When orthorhombic NbCr2Pt8 intermetallic [Immm] is calculated with r2SCAN, the shortest Cr–Pt bond length is 2.62 angstrom and the shortest Nb–Pt bond length is 2.72 angstrom.